According to r2SCAN with semicore states, an O atom (bonded to 1 In and 3 Zn at 2.00 to 2.26 Å) in non-crystalline In-Zn oxide of metal composition In:Zn = 1:5 (pristine, quenched model 6) (remark: such values missed their lab check; a learned potential made the glass) has a ¹⁷O quadrupole coupling C_Q (eQV_zz/h) of 4.09 MHz.